formula, space group, functional, remark, direct absorption edge (α = 1 μm⁻¹) [eV], computed offset of the absorption onset above the band gap [eV], direct absorption edge (α = 10 μm⁻¹) [eV], direct absorption coefficient at 589 nm [per μm], ideal solar cell efficiency for a 0.5 μm thick absorber with direct absorption only [%]
MgCo2Mn2O8, Imm2, r2SCAN+U shifted to the HSE06 gap, -, 3.45, 0.28, 3.81, 0.00, 1.4
RbTl2ErBr6, No. 146, r2SCAN+rVV10 shifted to the HSE06 gap, 4f levels left out, 4.99, 0.16, 4.99, 0.00, 0.0
K2PbO3, No. 36, r2SCAN shifted to the HSE06 gap, -, 2.82, 0.07, 3.39, 0.00, 6.6
Sr(ClO4)2·4H2O, No. 2, r2SCAN+rVV10 shifted to the HSE06 gap, -, 8.21, 0.43, 9.28, 0.00, 0.0
BaC2O4·2H2O, P21/c, r2SCAN+rVV10 shifted to the HSE06 gap, -, 5.41, 0.32, 6.20, 0.00, 0.0
Li2O2, No. 12, r2SCAN shifted to the HSE06 gap, -, 5.13, 0.23, 5.86, 0.00, 0.0
Na2LiAuSe2, Ibam, r2SCAN shifted to the HSE06 gap, -, 3.65, 0.61, 3.82, 0.00, 0.7
RbGeCl3, P21/m, r2SCAN+rVV10 shifted to the HSE06 gap, -, 4.64, 0.02, 4.82, 0.00, 0.0
(N2H6)(H2PO4)2, P21/c, r2SCAN+rVV10 shifted to the HSE06 gap, -, 8.37, 0.53, 9.23, 0.00, 0.0
Au2(SeO3)2(SeO4), No. 36, r2SCAN+rVV10 shifted to the HSE06 gap, -, 3.23, 0.56, 3.97, 0.00, 3.1
BaCu2(PO4)2·H2O, P212121, r2SCAN shifted to the HSE06 gap, -, 4.07, 0.07, 4.18, 0.00, 0.0
AgBiCr2O8, P-3m1, r2SCAN shifted to the HSE06 gap, -, 3.20, 0.21, 3.32, 0.00, 2.7
SrVH2O, No. 140, r2SCAN shifted to the HSE06 gap, -, 3.15, 0.28, 3.31, 0.00, 2.8
Cs2CuF5, No. 123, r2SCAN shifted to the HSE06 gap, -, 4.03, 0.57, 4.13, 0.00, 0.0
Cs3Sn2(SO4)2Cl3, C2/m, r2SCAN shifted to the HSE06 gap, -, 4.37, 0.39, 4.75, 0.00, 0.0
BaLu6Ge7O24, No. 11, r2SCAN shifted to the HSE06 gap, -, 5.64, 0.10, 6.75, 0.00, 0.0
C20H24BrNO3, No. 1, r2SCAN+rVV10 shifted to the HSE06 gap, -, 3.95, 0.18, 4.17, 0.00, 0.0
Si2ON2, Cmc21, r2SCAN shifted to the HSE06 gap, -, 7.77, 1.16, 8.29, 0.00, 0.0
KOCN, No. 160, r2SCAN shifted to the HSE06 gap, -, 6.27, 0.46, 8.45, 0.00, 0.0
C24H32N2NiO10, No. 2, r2SCAN+rVV10 shifted to the HSE06 gap, -, 3.85, 0.32, 4.35, 0.00, 0.2
C4H5ON2Br, P-1, r2SCAN+rVV10 shifted to the HSE06 gap, -, 5.14, 0.08, 5.29, 0.00, 0.0
NaCd2PuO6, No. 146, r2SCAN shifted to the HSE06 gap, -, 3.01, 0.16, 3.21, 0.00, 4.2
boyleite (ZnSO4·4H2O), -, r2SCAN+rVV10 shifted to the HSE06 gap, -, 7.75, 0.83, 8.96, 0.00, 0.0
Sr3ZnAl4O10, No. 29, r2SCAN shifted to the HSE06 gap, -, 5.57, 0.18, 6.74, 0.00, 0.0
Li2InBr3, No. 115, r2SCAN+rVV10 shifted to the HSE06 gap, -, 3.88, 0.30, 4.06, 0.00, 0.1
Ag2Zr3OF12, No. 166, r2SCAN shifted to the HSE06 gap, -, 5.65, 0.52, 7.69, 0.00, 0.0
CuPO3, R-3, r2SCAN shifted to the HSE06 gap, -, 3.91, 0.32, 4.39, 0.00, 0.2
SrCaSiO4, No. 11, r2SCAN shifted to the HSE06 gap, -, 6.46, 0.13, 7.60, 0.00, 0.0
CsK2ScCl6, No. 146, r2SCAN+rVV10 shifted to the HSE06 gap, -, 5.87, 0.03, 5.92, 0.00, 0.0
CuPdF4, No. 7, r2SCAN shifted to the HSE06 gap, -, 3.87, 0.05, 3.95, 0.00, 0.1
C20H28Br2N8, P-1, r2SCAN+rVV10 shifted to the HSE06 gap, -, 3.81, 0.03, 3.83, 0.00, 0.2
CaCe(CO3)2F, No. 15, r2SCAN+U shifted to the HSE06 gap, -, 5.65, 0.94, 8.00, 0.00, 0.0